Computed values

When the V_Si–Te_Si center in Si-I (net spin 1 μB at charge +1 and 2 μB at charge 0) is calculated with DD-r2SCAN (remark: the spin is unsure; such values missed their lab check), the vertical emission energy for radiative capture of an electron by the defect in charge state +1 is 0.47 eV, the Franck-Condon photoionization energy for electron release from charge 0 is 0.85 eV, the vertical transition energy for radiative hole capture, initial charge state 0 is 0.30 eV and the Franck-Condon photoionization energy for hole release from charge +1 is 0.68 eV. When the reaction HCO* → CO* + H* on Ru(10-11) is calculated with harmonic transition-state theory on optB88-vdW//rev-vdW-DF2 (remark: the same calculation in rev-vdW-DF2 missed its lab check on barriers), the log10 of the rate constant of the forward reaction in s⁻¹ at 200 °C is 8.3, the log10 of the rate constant of the forward reaction in s⁻¹ at 300 °C is 9.2, the log10 of the rate constant of the forward reaction in s⁻¹ at 400 °C is 9.9 and the common logarithm of the rate constant of the back reaction in s⁻¹ per site, at 300 °C and unit coverages is 2.1. When the reaction Si-O + H2O → Si-OH + H-O of one molecule with one Si-O bond in amorphous ZrSiO4 (lowest found in a search over such bonds) is calculated with r2SCAN on r2SCAN+rVV10 geometries (remark: the same calculation in r2SCAN+rVV10 missed its lab check on reaction energies; a learned potential made the glass; the search is unsure in glasses with a metal; the attacked bond doesn't fully break), the reaction energy relative to the gas-phase molecule and the pristine glass (negative = exothermic) is -0.69 eV. We ran optB88-vdW//rev-vdW-DF2 on the dissociation of adsorbed CH₃CC into adsorbed CH₂CC and H on Mo(111) (remark: not checked against measurements) and found that its reaction energy at infinite separation of the adsorbed species is -0.37 eV. When the product adduct in the gas-phase ligand-exchange reaction of GeH₄ with AlCl₃ to give GeH₃Cl and AlHCl₂ (singlet) is calculated with r2SCAN-D4//ωB97X-D3(BJ) (remark: not checked against measurements), the enthalpy relative to the separated reactants at 298 K is 30.5 kJ mol⁻¹. When a Hf atom (bonded to 4 O, and to N of the surface) of intact adsorbed Hf(OiPr)4 on NH₂- and NH-covered beta-phase Si₃N₄(0001) (6.0 and 6.0 per nm², respectively) (coverage 0.67 per nm²) is calculated with r2SCAN on r2SCAN+rVV10 geometries, the atoms-in-molecules (AIM) charge on Hf in the ground state is 2.58 e, the net Bader charge of the core-ionized hafnium atom, core-hole charge included is 2.71 e and the adsorbate's uptake of Bader electrons in response to core ionisation (overstates the charge transfer) is 0.14. When Alᵢ in zinc-blende BP [F4̄3m] is calculated with r2SCAN with HSE06 band edges (remark: a lower state may be missing; an unsure finite-size correction), the ε(3+/2+) − E_v is 0.76 eV and the E_c − ε(3+/2+) is 1.20 eV. When the reaction C3H7Cl2OSi* + H2 → C3H8Cl2OSi + H* at a full inhibitor layer of trichloro(propyl)silane (bound by Si(nPr)Cl3 + H* → SiC3H7Cl2* + HCl; 2.7 per nm²) on a-Al₂O₃ slab with 7.2 surface OH per nm² (1.11 nm² cell, gas at 10 Pa) is calculated with transition-state theory on rev-vdW-DF2//r2SCAN+rVV10 (remark: r2SCAN+rVV10 missed its lab check on layers' densities and losses; one patch of a glass that a learned potential made; the loss may only thin the layer; the slab has a lower form; with estimated vibrations), the log₁₀ of the net reaction rate per surface site (s⁻¹) at 150 °C, side reactions ignored is -23.6, the log₁₀ of the net reaction rate per surface site (s⁻¹) at 250 °C, side reactions ignored is -18.8, the log₁₀ of the net reaction rate per surface site (s⁻¹) at 350 °C, side reactions ignored is -15.5 and the log₁₀ of the net reaction rate per surface site (s⁻¹) at 450 °C, side reactions ignored is -13.1. When a Si dangling bond (backed by two Si and one O) with P in place of the Si near the interface of La-doped HfO2/SiO2 on Si(001) (0.4 Å into the Si from interface 4, the lower (001) face of Si against SiO2) is calculated with HISS (remark: one site in one model; one charge is only metastable; the same calculation in HSE06 missed its lab check), the E(0/-2) − E_V, with E_V of Si is 2.43 eV. We ran optB88-vdW//r2SCAN+rVV10 on an inhibitor layer of (dimethylamino)trimethylsilane (bound by SiMe3(NMe2) → SiC5H14N* + ½ H2) on clean Cu(110) surface (1.08 nm² cell) (remark: r2SCAN+rVV10 missed its lab check on layers' densities and losses) and found that its differential reaction energy per molecule between coverages of 0 and 0.9 nm⁻² is -0.63 eV, its differential reaction energy per molecule between coverages of 0.9 and 1.9 nm⁻² is -0.61 eV and its differential reaction energy per molecule between coverages of 1.9 and 2.8 nm⁻² is 0.65 eV. When (001)-oriented polar orthorhombic Hf₀.₅Zr₀.₅O₂ (space group Pca2_1) between short-circuited (110)-oriented tungsten electrodes (8 cation planes thick, ordered alloy, bcc W strained to fit the film, abrupt single-domain model, polarization counted from cubic fluorite, with 1/2 O removed for each outermost cation at its top interface, at the top electrode) is calculated with spin-polarized r2SCAN+rVV10 on geometries relaxed without spin (remark: the same calculation in r2SCAN+rVV10 missed its lab check; includes any change in the interface's bonding), the change in electron Schottky barrier height on polarization reversal (P away from minus toward the electrode) is 0.55 eV. We ran HSE06 on r2SCAN geometries on a Ga atom (neighbours O at 1.80, 1.83 and 1.89 Å; H at 1.57 Å; nearest metal Zn at 2.72 Å; 1.57 Å from the defect) at an O vacancy holding two H (charge 0; as two H on metals; the missing O was bonded to 2 In and 1 Ga; nearest metals Ga at 1.9 Å, In at 2.3 Å, In at 2.3 Å, In at 3.5 Å and Zn at 4.0 Å) in a-InGaZnO₄ (low density, 4.75 g/cc) (remark: such values missed their lab check; a learned potential made the glass) and found that its ⁷¹Ga C_Q is 23.6 MHz and its η (EFG) is 0.42. We ran LAK on r2SCAN geometries on an In atom (bonded to 5 O; to 6 O without the defect; 3.70 Å from the defect) at interstitial H (charge +1; as a hydroxyl; nearest metals Zn at 2.3 Å, Zn at 2.4 Å, Ga at 2.5 Å, In at 2.9 Å and In at 2.9 Å) in amorphous In-Ga-Zn oxide (In:Ga:Zn = 2:1:3) (remark: such values missed their lab check, which had only other elements; a learned potential made the glass) and found that its C_Q(¹¹⁵In) is 230 MHz. When ZrO₂ in the tetragonal P42/nmc structure with Gd replacing 18.8% of the cations, charge-balanced by vacancies on 4.69% of the O sites (stress-free, one quasi-random Zr26Gd6O61 cell) is calculated with r2SCAN+rVV10 (remark: nearer to cubic than to tetragonal), the volume per cation is 34.35 Å3. We ran r2SCAN on r2SCAN+rVV10 geometries on a surface Si atom (bonded to 4 Ni and Si, and to C of the adsorbate; level with the adsorbate-free surface's top heavy atom) beside intact adsorbed acetylacetone (enol) on bare NiSi(010), in the setting Pnma, whose b is the shortest axis (coverage 0.89 per nm²) (remark: the thin slab distorts; the surface is metastable, as it has a lower form) and found that its atoms-in-molecules (AIM) charge on Si in the ground state is 0.84 e and its net Bader charge of the core-ionized silicon atom, core-hole charge included is 0.01 e. We ran r2SCAN + a Boltzmann size-effect model on C54 Si₂Ti [Fddd] ((111) top surface, current in that plane and perpendicular to [1-10], single crystal with fully diffuse surfaces, with a the shortest axis and c the longest) (remark: not checked against measurements; its bulk resistivity comes from a calculation that missed its lab check) and found that its thin-film resistivity at 295 K and 5 nm thickness is 24.1 μΩ-cm, its thin-film resistivity at 295 K and 10 nm thickness is 18.2 μΩ-cm and its thin-film resistivity at 295 K and 20 nm thickness is 14.8 μΩ-cm.